Simulation summary

At the B2GP-PLYP-D3(BJ)//ωB97X-D3(BJ) level, the gas-phase dissociative ionization e⁻ + AsMe2(OSiMe3) → AsMe2 + OSiMe3⁺ (rearranged) + 2 e⁻ (remark: not checked against measurements) shows a thermodynamic threshold energy at 0 K of 9.73 eV.
At the r²SCAN+rVV10 level, initially bare rutile SnO2(110), after replacing 4.7 O per nm² by S (cell area 1.29 nm²) (remark: sensitive to the slab's thickness) shows a modification-induced vacuum level shift, measured against the potential deep inside the slab of -0.47 eV.
According to HSE06 on r²SCAN geometries, a Ga atom (neighbours O at 1.81, 1.82, 1.89 and 1.95 Å; nearest metal In at 3.16 Å; 2.56 Å from the defect) at interstitial H (charge +1; as a hydroxyl; nearest metals Ga at 2.4 Å, Ga at 2.5 Å, Ga at 2.6 Å, In at 2.8 Å and Ga at 2.8 Å) in amorphous In-Ga-O with In:Ga = 1:5 (remark: such values missed their lab check; a learned potential made the glass) has a C_Q(⁷¹Ga) of -27.8 MHz and an EFG asymmetry parameter η of 0.75.
According to rev-vdW-DF2, gaseous Bi2F10, the dimer of BiF5 (from the crystal with space group I4/m, 1 formula unit per primitive cell) (remark: the crystal's bond lengths may be wrong, to judge by measurements) has a dipole moment magnitude of 0.00 D and a lowest harmonic vibrational frequency of 54 1/cm.
According to RPBE on r²SCAN geometries, vanadium-site In in V2AlC (P63/mmc) (remark: not checked against measurements) has a defect formation energy of dissolved In, chemical potentials fixed by bulk In and bulk V of 4.02 eV.
According to PBEsol ΔSCF on r²SCAN+rVV10 geometries, a Hf atom (bonded to 4 N, and to 2 Pd of the surface) of intact adsorbed Hf(NMe2)4 on adsorbate-free Pd (111) facet (coverage 0.95 × 10¹⁴ cm⁻²) (remark: its lab check passed, but had no case like this; its calibration, in a metal, may not carry over; less sure for a transition metal in a compound) has a Hf 4f7/2 BE (vs. E_F, one-point calibration to experiment) of 14.90 eV.
At the PBEsol on HSE06 geometries level, the Ga-P pair (Ga_Si–P_Si) in quartz (SiO2) (P3221) (q = +1, S = 1/2, approximately C1 symmetry) (remark: HSE06, which gave the structure, may spread the hole too far) shows a net unpaired spin on all gallium atoms combined of -0.01 electrons, a net unpaired spin on all oxygen atoms combined of 1.02 electrons, a net unpaired spin on all phosphorus atoms combined of 0.00 electrons and a net unpaired spin on all silicon atoms combined of -0.01 electrons.
At the DFT-r2SCAN level, an O atom (bonded to 2 In, 1 Ga and 1 Zn; 3.29 Å from the defect) at an O vacancy (charge 0; the missing O was bonded to 2 In, 1 Ga and 1 Zn; nearest metals Ga at 2.2 Å, Zn at 2.2 Å, In at 2.3 Å, In at 2.6 Å and In at 3.0 Å) in amorphous 2:1:1 indium-gallium-zinc oxide (remark: such values missed their lab check; a learned potential made the glass; includes a lasting rearrangement of the glass) shows a ¹⁷O quadrupole coupling constant (C_Q) of -2.19 MHz and an EFG asymmetry parameter η of 0.59.